Computed values

## gas-phase dissociation SeCl(OiPr)⁻ → SeCl⁻ + OiPr
ωB97M-V//ωB97X-D3(BJ) results
remark: not checked against measurements
dissociation energy at 0 K: 1.65 eV

## reaction TiCl2(NH2)2⁺(g) → TiCl(NH2)2(g) + Cl⁺(g)
ωB97M-V//ωB97X-D3(BJ) results
remark: not checked against measurements
dissociation energy at 0 K: 7.85 eV

## gas-phase F-loss channel [SbF4]⁺ → [SbF3]⁺ + F
ωB97M-V//ωB97X-D3(BJ) results
remark: not checked against measurements
dissociation energy at 0 K: 3.67 eV

## gas-phase dissociation nPrNH2⁺ → C2H5⁺ + CH2NH2, parent molecule: propylamine
ωB97M-V//ωB97X-D3(BJ) results
remark: not checked against measurements
dissociation energy at 0 K: 2.76 eV

## reaction AlBrI2⁺(g) → AlI2(g) + Br⁺(g)
ωB97M-V//ωB97X-D3(BJ) results
remark: not checked against measurements
dissociation energy at 0 K: 6.31 eV

## dissociation of Ru(CO)(PF3)⁺ into Ru(CO)⁺ and PF3 in the gas phase
ωB97M-V//ωB97X-D3(BJ) results
remark: not checked against measurements; unsure, as CCSD(T) disagrees
dissociation energy at 0 K: 1.75 eV

## gas-phase dissociation Ta(CH2Ph)Cl4⁻ → TaCl4⁻ + CH2Ph
ωB97M-V//ωB97X-D3(BJ) results
remark: not checked against measurements; a ground state's spin is unsure
dissociation energy at 0 K: 2.43 eV

## gas-phase dissociation InMeF2⁻ → InMeF + F⁻
ωB97M-V//ωB97X-D3(BJ) results
remark: not checked against measurements
dissociation energy at 0 K: 2.84 eV

## gas-phase dissociation HfEt(NMe2)3⁺ (rearranged) → Hf(NMe2)3⁺ + C2H5
ωB97M-V//ωB97X-D3(BJ) results
remark: not checked against measurements
dissociation energy at 0 K: 1.37 eV

## gas-phase dissociation SiPhF2⁺ → SiPhF + F⁺
ωB97M-V//ωB97X-D3(BJ) results
remark: not checked against measurements
dissociation energy at 0 K: 15.35 eV

## O atom loss from the rearranged gas-phase IrOBr4⁺ ion to give IrBr4⁺
ωB97M-V//ωB97X-D3(BJ) results
remark: not checked against measurements
dissociation energy at 0 K: 2.62 eV

## gas-phase dissociation GaMe(OiPr)⁻ → GaMe + OiPr⁻
ωB97M-V//ωB97X-D3(BJ) results
remark: not checked against measurements
dissociation energy at 0 K: 2.08 eV

## the gas-phase dissociation AlH(NH2)⁺ → AlH⁺ + NH2
ωB97M-V//ωB97X-D3(BJ) results
remark: not checked against measurements
dissociation energy at 0 K: 4.42 eV

## anion dissociation (GaHI⁻ → GaI⁻ + H, gas phase)
ωB97M-V//ωB97X-D3(BJ) results
remark: not checked against measurements
dissociation energy at 0 K: 2.76 eV

## gas-phase dissociation Rh(Me-amd)(C2H4)⁻ → Rh(Me-amd)⁻ + C2H4, Me-amd: N,N'-dimethylacetamidinato
ωB97M-V//ωB97X-D3(BJ) results
remark: not checked against measurements; a ground state's spin is unsure
dissociation energy at 0 K: 2.36 eV

## gas-phase dissociation SnF4(OH2)⁺ (in loosely held pieces) → SnF3(OH2) + F⁺
ωB97M-V//ωB97X-D3(BJ) results
remark: not checked against measurements; DFT may falsely share the charge between the ion's pieces
dissociation energy at 0 K: 10.12 eV